Calculations on Zr-site Sc complexed with Zr-site Ti in monoclinic O$_{2}$Zr (space group P2$_{1}$/c) (charge 0, spin 1/2, about C1 symmetry, nucleus: Zr with 7 O at 2.06 to 2.26 Å, 2.26 Å from the atom with the most spin) with PBEsol on HSE06 geometries (remark: a lower, rearranged state exists; the isotropic part is numerically unsure by about 3 MHz; the isotropic part lacks core polarization) yield a ⁹¹Zr Fermi contact term A$_{iso}$ of 7.27 MHz. Calculations on Hf-site La complexed with Hf-site Ta in ordered Hf$_{0.5}$Zr$_{0.5}$O$_{2}$ (space group Pc) (polar orthorhombic phase, Hf and Zr in alternate (001) planes, charge +1, spin 1/2, about C1 symmetry, nucleus: Zr with 7 O at 2.03 to 2.29 Å, 4.03 Å from the atom with the most spin) with DFT-HSE06 (remark: a lower, rearranged state exists; the isotropic part is numerically unsure by about 3 MHz; the isotropic part lacks core polarization) yield a ⁹¹Zr Fermi contact term A$_{iso}$ of -14.0 MHz.